## HfO2 (space group Pca21), F on O's site next to La on Hf's site, charge -1, spin 1/2, on the O site with 3 Hf at a mean 2.10 Å, about C1 symmetry, nucleus: O with 3 Hf at 2.08 to 2.17 Å and 1 La at 2.77 Å, 2.17 Å from the atom with the most spin
DD-PBE0 on HSE06 geometries results
remark: this charge is never the stable one; the electron may be partly the host's own
¹⁷O isotropic hyperfine coupling constant: -12.5 MHz
¹⁷O anisotropic hfi parameter (A∥ − a)/2: -5.62 MHz
C<sub>Q</sub>(¹⁷O): 1.55 MHz
site spin magnetisation (Voronoi-cell integration): 0.071 electrons

## α-aluminum oxide, complex of a Ca dopant on an Al site and a F dopant on an O site, charge +2, spin 1, about C1 symmetry, nucleus: O with 4 Al at 1.88 to 2.13 Å and 1 O at 2.14 Å, 7.11 Å from the atom with the most spin
PBEsol on HSE06 geometries results
¹⁷O isotropic hyperfine coupling constant: -16.7 MHz
¹⁷O anisotropic hfi parameter (A∥ − a)/2: -30.7 MHz
C<sub>Q</sub>(¹⁷O): -6.01 MHz
site spin magnetisation (Voronoi-cell integration): 0.382 electrons